DFT results

Q: What does PBEsol give for the band of the O-H stretch of weakly hydrogen-bonded OH bonded to two Hf (one mode per cell) at the reacting site after the step O-H* + SiMe3(NMe2) → O-SiMe3* + HNMe2 on amorphous HfO$_2$ with 6.7 OH/nm² (supercell cross-section 1.2 nm²) (remark: one small patch, and a learned potential made the glass; the product may have lower forms)?
A: The mean length of the bonds involved in the stretch is 0.974 angstrom.

Task: estimate the PBEsol result for the band of the O-H stretch of OH bonded to two Al (one mode per cell) at the reacting site before the step O-SiMe3* + Al2Me6 → O-Al2Me5* + SiMe4 (earlier: SiMe3(NMe2) binds at O-H and loses NMe2 as HNMe2) on hydroxylated α-Al2O3(0001), with 15.3 bridging OH per nm² (1.4 nm² cell).
Answer: mean length of the bonds involved in the stretch 0.968 angstrom

Task: estimate the r²SCAN+rVV10 result for the band of the Ir-H stretch of IrH bonded to 9 Ir (one mode per cell) at the reacting site after the step GeH4 → GeH3* + H* on bare Ir(111) (1.0 nm² cell) (remark: the product may have lower forms).
Answer: mean length of the bonds involved in the stretch 1.591 angstrom and bond-projected interatomic force constant in Cartesian coordinates 16.5 eV/Å²

Q: What does PBEsol give for the band of the O-H stretch of OH bonded to Si (2 modes per cell) at the reacting site before the step O-H* + HfCl4 → O-HfCl3* + HCl on α-cristobalite SiO2(101) with 2.4 OSiMe3 and 2.4 OH per nm² (1.6 nm² cell) (remark: one of several forms of this termination)?
A: The mean length of the bonds involved in the stretch is 0.974 angstrom.

Q: What does rev-vdW-DF2 give for the band of the O-C stretch of CH3 bonded to O (one mode per cell) at the reacting site before the step OMe* + H* → MeOH (earlier: MeOH dissociates at a bond to H) on Rh(111) (clean) (supercell cross-section 1.0 nm²)?
A: The mean length of the bonds involved in the stretch is 1.434 angstrom.

Task: estimate the PBEsol result for the band of the C-H stretch of CH3 bonded to Si and W (mixed with the antisymmetric C-H stretch of CH3 bonded to N; the higher in wavenumber of 2 such; 2 modes per cell) at the reacting site after the step SiMe3(NMe2) → SiMe3* + NMe2* on bare W(110) (1.1 nm² cell) (remark: the product may have lower forms).
Answer: mean length of the bonds involved in the stretch 1.103 angstrom

Q: What does r²SCAN+rVV10 give for the band of the Ga-O stretch of OH bonded to Ga (one mode per cell) at the reacting site before the step O-SnMe3* + H2O → O-SnMe2(OH)* + CH4 (earlier: SnMe4 binds at O-H and loses Me as CH4) on amorphous InGaZnO4 with 6.9 OH per nm² (1.2 nm² cell) (remark: one small patch, and a learned potential made the glass)?
A: The mean length of the bonds involved in the stretch is 1.829 angstrom and the bond-projected interatomic force constant in Cartesian coordinates is 16.0 eV/Å².

Q: What does PBEsol give for the band of the antisymmetric Mo-F stretch of F bonded to Mo (mixed with the torsion of NH2 bonded to Si; one mode per cell) at the reacting site after the step N-MoF5* + NH3 → N-MoF4(NH2)* + HF (earlier: MoF6 binds at N-H and loses F as HF; one surface proton had also moved) on β-Si$_3$N$_4$(0001) covered with NH$_2$ (6.0 nm⁻²) and NH (6.0 nm⁻²) (supercell cross-section 1.5 nm²) (remark: the product may have lower forms)?
A: The mean length of the bonds involved in the stretch is 1.969 angstrom.

Task: estimate the r²SCAN+rVV10 result for the band of the Hf-Cl stretch of Cl bonded to Hf (one mode per cell) at the reacting site after the step O-H* + O-HfCl3* → (O)2HfCl2* + HCl (earlier: HfCl4 binds at O-H and loses Cl as HCl) on hydroxylated hexagonal La2O3(0001), with 10.0 OH per nm² (1.2 nm² cell) (remark: one of several forms of this termination; the product may have lower forms).
Answer: mean length of the bonds involved in the stretch 2.423 angstrom and bond-projected interatomic force constant in Cartesian coordinates 8.6 eV/Å²

Q: What does rev-vdW-DF2 give for the band of the Ge-H stretch of GeH bonded to three Si (one mode per cell) at the reacting site after the step H2O(g) → OH* + H* (at the two atoms of one dimer (bare Si and bare Ge)) on (001) face of silicon (2×1 structure, rest of the surface covered with H) (supercell cross-section 2.4 nm²) (remark: the product may have lower forms)?
A: The mean length of the bonds involved in the stretch is 1.552 angstrom.

Task: estimate the rev-vdW-DF2 result for the band of the Hf-O stretch of O bonded to Hf and three In (mixed with the symmetric In-O stretch of O bonded to Hf and three In; one mode per cell) at the reacting site after the step O-H* + HfCl4 → O-HfCl3* + HCl on In$_2$O$_3$(111) (bixbyite, hydroxylated, 3.4 bridging OH/nm²) (supercell cross-section 1.8 nm²) (remark: the product may have lower forms).
Answer: mean length of the bonds involved in the stretch 1.954 angstrom

Task: estimate the PBEsol result for the band of the O-H stretch of hydrogen-bonded OH bonded to two Zr (4 modes per cell) on ZrO$_2$(001) (monoclinic, hydroxylated, 7.5 bridging OH/nm²) (supercell cross-section 1.1 nm²).
Answer: mean length of the bonds involved in the stretch 0.994 angstrom